Calculated properties

| Crystal | System | Functional | Remark | Initial-state In 1s binding-energy shift (relative to its element's mean in the defect-free film) [eV] | Initial-state In 1s binding-energy shift (relative to the same atom without the defect) [eV] |
|---|---|---|---|---|---|
| In-Ga-Zn oxide (amorphous, 3:1:1 metal atomic ratio) | In atom (with a share of the trapped electrons; neighbours O at 2.13, 2.20 and 2.30 Å; nearest metal In at 2.93 Å; 3.19 Å from the defect) at interstitial H (charge -1; as a hydroxyl; nearest metals Ga at 2.6 Å, Ga at 2.7 Å, In at 2.7 Å, In at 2.8 Å and In at 3.2 Å) | r²SCAN | not checked against measurements; a learned potential made the glass; metals trap two of the electrons, and in HSE06 such forms are almost never as stable as charge +1; without the cell's charged background, about 0.2 eV higher per unit of positive charge; with the core hole its sign may differ | 0.45 | 0.14 |
| amorphous In-Ga mixed oxide with a molar In-to-Ga ratio of 1:1 | In atom (bonded to 5 O; 2.66 Å from the defect) at interstitial H (charge +1; as a hydroxyl; nearest metals Ga at 2.4 Å, In at 2.6 Å, In at 2.6 Å, In at 2.7 Å and In at 2.9 Å) | r²SCAN | not checked against measurements; a learned potential made the glass; without the cell's charged background, about 0.2 eV higher per unit of positive charge; with the core hole its sign may differ | 0.10 | 0.31 |